DFT results

According to DFT-r2SCAN, a complex of Al replacing Si and H at an interstitial site in alpha-quartz SiO2 in P3221, #154 (μ_tot(q = 0) = 0 μB, μ_tot(q = -1) = 1 μB) (remark: one charge is never the lowest (negative U); one vibration describes it poorly; such values missed their lab check) has a mean number of phonons emitted (Huang–Rhys factor) on relaxing in charge state 0 from the charge -1 geometry of 51, an effective phonon energy at charge 0, 0/-1 configuration coordinate of 103 meV and an effective phonon energy at charge -1, 0/-1 configuration coordinate of 36 meV.
At the HISS level, a complex of B replacing C and H at an interstitial site in 4H-SiC in P63mc, #186 (at the k site of C, total magnetic moment 1 μ_B for q = -1 and 0 μ_B for q = -2) (remark: one charge is never the lowest (negative U); the pair isn't bound at some charges; one vibration describes it poorly; from an extrapolated curve; such values missed their lab check) shows a mean number of phonons emitted (Huang–Rhys factor) on relaxing in charge state -2 from the charge -1 geometry of 18.